Simulation summary

formula; space group; functional; result
hexagonal Nb₃PTe₃; P6₃/m, hexagonal; r2SCAN; "mean Bader basin volume (Nb) 15.1 Å³; mean Bader basin volume (P) 20.2 Å³; mean Bader basin volume (Te) 32.1 Å³"
orthorhombic GaZn₅La₆; Cmmm, orthorhombic; r2SCAN; "plasma frequency 3.49 eV; rms Fermi velocity 3.43 ×10⁵ m/s; resistivity times mean free path 15.9 ×10⁻¹⁶ Ω m²; lowest plasma frequency 3.34 eV; highest plasma frequency 3.68 eV; resistivity times mean free path along best axis 15.3 ×10⁻¹⁶ Ω m²"
cubic Sc₂EuO₄; Fd3̄m, cubic; r²SCAN shifted to the HSE06 gap; "direct absorption at 589 nm 6.7 per μm; efficiency of an ideal solar cell 0.5 μm thick by direct absorption 23.7 %"
W3Al4; I4/mmm; r2SCAN; "mean Bader basin volume (W) 23.3 Å³; mean Bader basin volume (Al) 9.2 Å³"
orthorhombic Hf₃Sr₄O₁₀; Cmce, orthorhombic; r2SCAN; "electrons per atom (filled shells, Hf 5d) 1.8; band centre from the valence band top (filled shells, Hf 5d) -2.70 eV; electrons per atom (filled shells, O 2p) 5.1; band centre from the valence band top (filled shells, O 2p) -1.58 eV"
hexagonal Co₃Mg₂Ge; P6₃/mmc, hexagonal; r2SCAN; volume 13.8 Å³ per atom
BaCrS2; P4/nmm; r2SCAN; states at the Fermi level 0.088 per eV per atom
trigonal VPuPaO₆; P3̄1c, trigonal; r2SCAN; "nearest neighbours (V–O) 2.00 Å; nearest neighbours (Pa–O) 2.18 Å; nearest neighbours (Pu–O) 2.29 Å"
Mn3OF8; Cc; r²SCAN+U; "energy above hull 53 meV/atom; density 3.90 g/cm³"
Pb3As2Te2S4; R-3m; r²SCAN+SOC; r2SCAN gap with the coupling 0.28 eV
tetragonal Fe₄NbP₂; P4₂/mnm, tetragonal; r2SCAN; "colour CIELAB (L*) 79; colour CIELAB (a*) -2; colour CIELAB (b*) 2; colour CIELAB (C*) 3"
CaAgAsO4; Cmcm; r2SCAN; "elastic constant (C44) 33.4 GPa; elastic constant (C55) 36.6 GPa; elastic constant (C66) 26.9 GPa"